DFT results

| formula | symmetry | system | method | nearest-neighbour distance dNN of Sc (neighbour: Se), charge -3 [Å] | magnitude of the Sc displacement from its lattice site for defect charge -3 [Å] |
|---|---|---|---|---|---|
| 2H-MoSe2 | P63/mmc | Sc on Mo's site | HSE06 hybrid DFT | 2.59 | 0.01 |